Simulation summary

Within r2SCAN+rVV10, rhombohedral As4 La8 P1 S3 (space group #166) is found to have a bulk modulus K of 78 GPa.